- CuGa2Ta (P4/mmm): DFT-PBEsol volume 14.5 Å³/atom
- Mg4HgSe5 (R-3m): DFT-PBEsol formation energy -1.00 eV/atom
- Co4LaSi (Cmmm): DFT-PBEsol reflectance at 589 nm 58.14 %, refractive index at 589 nm 2.655, extinction coefficient at 589 nm 3.466, refractive index at 193 nm 1.552, extinction coefficient at 193 nm 1.885
- Ti8SiGeC4S2 (Imm2), at 4 GPa: WC density of states within about 0.4 eV of the Fermi level 0.356 states/eV per atom
- Lu3O4At (P4/mmm): PET-MAD-S 1.6 (machine-learned potential) lowest optical phonon at the zone centre (negative if imaginary) 32.75 cm⁻¹
- C6H9FO4 (P212121), at 4 GPa: GW (G₀W₀@r²SCAN) calculated band gap 7.68 eV
- ZrAgZn (P-62m): WC density of states within about 0.2 eV of the Fermi level 0.822 states/eV per atom
- PdNi5 (P-62m): PBEsol+DMFT largest lasting moment of a d shell in the paramagnet 0.403 μB, largest instantaneous moment of a d shell 1.044 μB, mass enhancement of the quasiparticles 2.494
- BaSeCl (C2/m): sX-LDA calculated band gap 2.45 eV
- MgHg4S2Se3 (R3m): PET-OMat-S (machine-learned potential) shear modulus (Hill average) 15.48 GPa, Young's modulus (Hill average) 41.58 GPa, elastic constant C11 70.35 GPa, elastic constant C12 33.32 GPa, elastic constant C13 29.09 GPa, elastic constant C33 74.87 GPa
- K3SeTaTe3 (R3m), +1% uniaxial strain along [0001]: DFT-HSE06 electron effective mass 0.96 m_e
- Bi2Se (P-3m1): r²SCAN+D3(BJ) volume 31.7 Å³/atom
- Ni3In4Sn (P4mm), +2.25% uniaxial strain along [110]: DFT-PBEsol (remark: doubtful) density of states within about 0.2 eV of the Fermi level 0.478 states/eV per atom
- CdCl4Ge (C2/m), on the lattice of CdGeBr4: rev-vdW-DF2 shear modulus (Hill average) 4.19 GPa, Young's modulus (Hill average) 9.77 GPa, Poisson's ratio (Hill average) 0.167
- GaIn3NSb3 (Pm): PET-MAD-S 1.6 (machine-learned potential) lowest optical phonon at the zone centre (negative if imaginary) 36.96 cm⁻¹
- Cr2GaN (R3m), spins ferromagnetic: SOGGA volume 10.6 Å³/atom